discandium carbide (Sc₂C) (Fd-3m, No. 227) / r²SCAN / density: 3.19 g cm⁻³ / formation energy with respect to competing phases: -77 meV per atom / E_coh: 5.80 eV per atom / DOS at the Fermi level: 0.55 per eV per atom
Mg9Al2P8 (Cc) / r²SCAN / density: 2.10 g cm⁻³ / formation energy with respect to competing phases: 89 meV per atom / E_coh: 3.34 eV per atom
Zr34Mo2O37 (Amm2) / r²SCAN / density: 6.98 g cm⁻³ / formation energy with respect to competing phases: 121 meV per atom / E_coh: 7.05 eV per atom / DOS at the Fermi level: 0.07 per eV per atom
ordered AlSb₀.₇₅As₀.₂₅ (P6₃mc, No. 186) / r2SCAN+rVV10 / density: 4.14 g cm⁻³ / formation energy with respect to competing phases: 24 meV per atom / E_coh: 3.61 eV per atom
Pd₇Al₁₂ (P3m1, No. 156) / MS2 / density: 5.70 g cm⁻³ / DOS at the Fermi level: 0.29 per eV per atom
Sc2In2S (R-3m) / r2SCAN+rVV10 / density: 5.24 g cm⁻³ / formation energy with respect to competing phases: 116 meV per atom / E_coh: 4.40 eV per atom / DOS at the Fermi level: 0.55 per eV per atom
Bi₂Sc₃Zr₃N₄ (Pnnm, No. 58) / r²SCAN / density: 7.77 g cm⁻³ / formation energy with respect to competing phases: 204 meV per atom / E_coh: 5.84 eV per atom / DOS at the Fermi level: 0.50 per eV per atom
CsRu₂Si₂ (I4/mmm, No. 139) / r²SCAN / density: 5.19 g cm⁻³ / E_coh: 4.78 eV per atom / DOS at the Fermi level: 0.548 per eV per atom
CuZn₃S₄ (I-42m, No. 121) / r²SCAN / density: 4.24 g cm⁻³ / formation energy with respect to competing phases: 60 meV per atom / E_coh: 3.27 eV per atom / DOS at the Fermi level: 0.53 per eV per atom
dipotassium disilicate (K₂Si₂O₅) (Ibam, No. 72) / r²SCAN / density: 2.40 g cm⁻³ / formation energy with respect to competing phases: 39 meV per atom / E_coh: 5.50 eV per atom [observed: K2Si2O5 (phase not stated): density = 2.456 g/cm³ (298 K)]
Ba₃Ge₂H₂O₆ (R-3m, No. 166) / r2SCAN+rVV10 / density: 5.25 g cm⁻³ / formation energy with respect to competing phases: 73 meV per atom / E_coh: 5.00 eV per atom
ordered Mg₀.₅Zn₀.₅Al₂O₄ (R-3m, No. 166) / r²SCAN / density: 4.10 g cm⁻³ / E_coh: 5.95 eV per atom
Sc₂Pd₃Ga (P-3m1, No. 164) / r²SCAN / density: 7.99 g cm⁻³ / formation energy with respect to competing phases: 24 meV per atom / E_coh: 4.74 eV per atom / DOS at the Fermi level: 0.54 per eV per atom
Zr₃Sn₂C₂ (R-3m, No. 166) / r²SCAN / density: 7.17 g cm⁻³ / formation energy with respect to competing phases: 77 meV per atom / E_coh: 6.28 eV per atom / DOS at the Fermi level: 0.27 per eV per atom
BeV₂O₆ (C2/c, No. 15) / r2SCAN+U / density: 2.53 g cm⁻³ / formation energy with respect to competing phases: 9 meV per atom
Cs₅BiWO₃ (Cmc2₁, No. 36) / r2SCAN+rVV10 / density: 4.41 g cm⁻³ / formation energy with respect to competing phases: 172 meV per atom / E_coh: 3.66 eV per atom / DOS at the Fermi level: 0.24 per eV per atom
Al₁₂Mo₁₂O₃₅N (Cm, No. 8) / r2SCAN+U / density: 4.73 g cm⁻³ / formation energy with respect to competing phases: 105 meV per atom
Pd₃SnGe₂ (Pnma, No. 62) / r²SCAN / density: 9.36 g cm⁻³ / formation energy with respect to competing phases: 8 meV per atom / E_coh: 4.31 eV per atom / DOS at the Fermi level: 0.25 per eV per atom
SrLaAlZrO6 (R3) / r²SCAN / density: 5.93 g cm⁻³ / formation energy with respect to competing phases: 44 meV per atom / E_coh: 6.77 eV per atom
cubic Laves phase ZrCo₂ / r²SCAN / density: 8.29 g cm⁻³ / formation energy with respect to competing phases: 34 meV per atom / E_coh: 5.26 eV per atom / DOS at the Fermi level: 0.63 per eV per atom [observed: density = 8.46 g/cm³]
Al₃O₃(PO₄) (P2₁/c, No. 14) / r²SCAN / density: 3.45 g cm⁻³ / formation energy with respect to competing phases: 158 meV per atom / E_coh: 6.00 eV per atom
behierite (tantalum orthoborate) / r²SCAN / density: 8.00 g cm⁻³ / formation energy with respect to competing phases: -68 meV per atom / E_coh: 7.18 eV per atom [observed: density = 7.86 g/cm³ (behierite)]
Ca₉(O₂)(OH)₁₆ (C2/m, No. 12) / r²SCAN / density: 2.29 g cm⁻³ / E_coh: 4.49 eV per atom
hafnium pentatelluride (HfTe₅) (Cmcm, No. 63) / optB86b-vdW / density: 6.80 g cm⁻³ / formation energy with respect to competing phases: -5 meV per atom / DOS at the Fermi level: 0.07 per eV per atom [observed: density = 6.806 g/cm³ (298 K, pycnometry)]
CsAlTh₂Ti₂O₁₀ (P2₁/c, No. 14) / r²SCAN / density: 6.63 g cm⁻³ / formation energy with respect to competing phases: 58 meV per atom / E_coh: 6.85 eV per atom
Ba₄Ce₄O₁₁(O₂) (Pm, No. 6) / r²SCAN / density: 6.24 g cm⁻³ / formation energy with respect to competing phases: 25 meV per atom / E_coh: 6.16 eV per atom
K₂Pd₃S₄ (Fmmm, No. 69) / r²SCAN / density: 4.12 g cm⁻³ / formation energy with respect to competing phases: -30 meV per atom / E_coh: 3.70 eV per atom
Hf₃Ru₂Tl₂ (I4/mmm, No. 139) / r²SCAN / density: 13.50 g cm⁻³ / E_coh: 5.48 eV per atom / DOS at the Fermi level: 0.442 per eV per atom
Ta7S2 (I4/mmm) / r2SCAN+rVV10 / density: 14.20 g cm⁻³ / E_coh: 7.65 eV per atom / DOS at the Fermi level: 0.562 per eV per atom
ZrFe₂₄Ni₂₃ (Fmmm, No. 69) / GGA-PBEsol / density: 8.77 g cm⁻³ / formation energy with respect to competing phases: 59 meV per atom / DOS at the Fermi level: 0.68 per eV per atom
CsCdSb (P4/nmm, No. 129) / r2SCAN+rVV10 / density: 5.67 g cm⁻³ / formation energy with respect to competing phases: -83 meV per atom / E_coh: 2.17 eV per atom / DOS at the Fermi level: 0.09 per eV per atom
NbNi2Cu2 (Cmcm) / r2SCAN-L / density: 8.97 g cm⁻³ / DOS at the Fermi level: 0.68 per eV per atom